compound, symmetry, case, functional, mean in-plane tensile surface stress [N/m]
Sc3GeS2, "Immm, #71", "(103) face, Sc3GeS2 termination above Sc3GeS2", r2SCAN, 1.6
NdZn2, Imma, "(110) surface, ending in Zn over Nd", r2SCAN, 0.8
Ca3BN3, "P4/mmm, #123", "(110) face, Ca3BN3 termination above Ca3BN3", r2SCAN, 1.6
Ti6GaN, R-3, "(11-20) surface, ending in Ti over Ti and Ti", r2SCAN, 1.8
Ti8GaN4, "I4/m, #87", "(110) face, half a plane of Ga termination above Ti", r2SCAN, 3.2
ReGdB4, "Pbam, #55", "(041) face, 2 B termination above GdReB2", r2SCAN, 3.0
In2Ag4Ca3, "C2/m, #12", "(20-1) face, half a plane of Ca termination above In", r2SCAN, 0.8
Mn2CoSn3, Cmmm, "(001) surface, ending in half a plane of Sn over Mn2CoSn", r2SCAN, 1.9
AlAu2, "Pnma, #62", "(210) face, Au4Al2 termination above AlAu2", r2SCAN, 3.2
Ba2MgReO6, Fm-3m, "(110) surface, ending in 2 O over Ba2MgReO2", r2SCAN, 0.3
InRhHfMg, "P4mm, #99", "(100) face, half a plane of RhIn termination above MgHf", r2SCAN, 0.3
C7H7NO5U, "P-1, #2", "(01-1) face, H (out of CH) termination above H, C, half a plane of C, H, C, O, C (out of CH) and HN", r2SCAN+rVV10, 0.1
LaPt4In, F-43m, "(110) surface, ending in half a plane of Pt over LaPt2In", r2SCAN, 1.7
ErO(OH), P21/m, "(001) surface, ending in O over H", r2SCAN, 1.2
Al7Sr8, "P2_13, #198", "(110) face, Sr (out of SrAl) termination above Sr, Al (out of SrAl) and Sr", r2SCAN, 0.2
TaBiSrO6, "P-31c, #163", "(10-10) face, Bi (out of BiTa) termination above half a plane of O, half a plane of O, Ta (out of BiTa) and Sr2O4", r2SCAN, 0.5
InPd, "Pm-3m, #221", "(100) face, half a plane of Pd termination above In", r2SCAN, 0.3
Hg3MgTe4, "Pmn2_1, #31", "(110) face, HgTe termination above HgTe, HgTe and MgTe", r2SCAN+rVV10, 0.2
L21 AlFeCo2, -, "(111) face, half a plane of Fe termination above Co", r2SCAN, 0.0
IrCaO3, "P6_322, #182", "(0001) face, half a plane of O termination above CaIr", r2SCAN, 0.5
Sr3CuIrO6, C2/c, "(11-1) surface, ending in Sr over Sr and 2 O", r2SCAN, 1.1
Y2Rh2In, Immm, "(112) surface, ending in Rh over Y", r2SCAN, 1.0
Sc5Ag4In, P4/mmm, "(110) surface, ending in Sc5Ag4In over Sc5Ag4In", r2SCAN, 1.2
MoRb2S4, "Pnma, #62", "(100) face, S termination above Rb", r2SCAN+rVV10, 0.1